RePt$_5$ (space group P$\bar{6}$2m)
functional: GGA-PBEsol
density of electronic states g(E) within roughly 0.2 eV on either side of the Fermi level: 1.226 states/eV per atom

V$_{15}$Nb (space group Cmmm)
functional: r²SCAN
density of electronic states g(E) within roughly 0.4 eV on either side of the Fermi level: 1.562 states/eV per atom

TiCu$_2$Al (space group P6$_3$/mmc), -0.75% biaxial strain in the (0001) plane
functional: r²SCAN-L
density of electronic states g(E) within roughly 0.2 eV on either side of the Fermi level: 0.462 states/eV per atom
energy relative to the unstrained structure: 1.254 meV per atom
mean in-plane stress (negative in compression): -2.331 GPa

AgIn$_3$Sb$_3$ (space group I4mm), at 6 GPa
functional: r²SCAN
density of electronic states g(E) within roughly 0.2 eV on either side of the Fermi level: 0.460 states/eV per atom

ordered ZnSe$_{0.2}$Te$_{0.8}$ (space group I$\bar{4}$)
functional: GGA-PBEsol
theoretical minimum direct band gap: 1.184 eV

Ge$_3$SnHf$_2$O$_9$ (space group P4/mmm), at 1.5 GPa
functional: TPSS
remark: doubtful
conduction-band effective mass: 0.28 m_e

Ga7AlS8 (space group P3m1), +2% biaxial strain in the (0001) plane
functional: r²SCAN+D3(BJ)
conduction-band effective mass: 0.61 m_e

RhCo3Ni2Ga6 (space group I4/mmm)
functional: MACE-MPA-0 (machine-learned potential)
elastic stiffness constant C$_{44}$: 80.26 GPa
Poisson's ratio (Voigt–Reuss–Hill average): 0.365
longitudinal sound velocity v$_l$ (polycrystalline): 5.069 km/s
v$_t$ (polycrystal): 2.339 km/s
Debye temperature from elastic constants: 337.7 K

Nb$_5$Ag (space group Cmmm), -0.8% uniaxial strain along [001]
functional: r²SCAN
mean atomic volume: 17.8 Å^3/atom

WV$_2$O$_6$ (space group C2)
functional: HSE
remark: not the ground state; doubtful
theoretical bandgap energy: 0.65 eV

chalcopyrite silver thiogallate (space group I$\bar{4}$2d), +1.2% biaxial strain in the (100) plane
functional: GGA-PBEsol
conduction-band effective mass: 0.13 m_e

cooperite (platinum monosulfide), +1.5% biaxial strain in the (001) plane
functional: GW (G0W0@PBE)
theoretical minimum direct band gap: 1.280 eV
measured: unstrained PtS (P42/mmc): optical gap = 0.8 eV (298 K)

PbGe2S3 (space group P21/m)
functional: GGA-PBEsol
ρ: 5.781 g/cm^3
mean NN distance: 2.587 angstrom
unit-cell parameter a: 6.671 angstrom
b: 3.860 angstrom
unit-cell parameter c: 10.26 angstrom
lattice parameter β (conventional cell): 102.6 degrees

LaPtGaN (space group P4/nmm)
functional: optB88-vdW
theoretical bandgap energy: 0.00 eV

C$_2$H$_6$N$_{10}$S$_2$ (space group P$\bar{1}$)
functional: HSE06+D3(BJ)
mean atomic volume: 10.6 Å^3/atom

ordered Hg$_{0.5}$Cd$_{0.5}$Se (space group P3m1)
functional: B1WC
theoretical minimum direct band gap: 0.444 eV

C$_8$H$_5$ClN$_4$ (space group P$\bar{1}$), -0.5% biaxial strain in the (001) plane
functional: r²SCAN
conduction-band effective mass: 1.88 m_e

Sc$_2$MnTeO$_8$ (space group Cmmm), spins alternating (010) planes
functional: GGA-PBEsol
mean atomic volume: 11.2 Å^3/atom

ordered Mg$_{0.75}$Hg$_{0.25}$S (space group Pmm2)
functional: r²SCAN
E$_f$: -1.29 eV atom⁻¹

Cu$_2$ZnGeTe$_4$ (space group Aem2)
functional: r²SCAN
energy relative to the I$\bar{4}$ ordering: 49.74 meV per atom

FeCo$_3$Al$_2$ (space group P4/mmm), +1% uniaxial strain along [001]
functional: MACE-MPA-0 (machine-learned potential)
mean atomic volume: 11.7 Å^3/atom

Au$_2$NbSe (space group R$\bar{3}$m)
functional: HSE
density of electronic states g(E) within roughly 0.2 eV on either side of the Fermi level: 0.427 states/eV per atom
Fermi velocity averaged over the Fermi surface: 4.622 10⁵ m/s

Au$_5$Ag (space group P$\bar{6}$2m)
functional: PET-OMat-S (machine-learned potential)
mean atomic volume: 18.0 Å^3/atom

C$_{13}$H$_6$F$_4$O$_4$Se (space group P2$_1$2$_1$2$_1$)
functional: SevenNet-0+D3(BJ) (machine-learned potential)
E$_f$: -0.48 eV atom⁻¹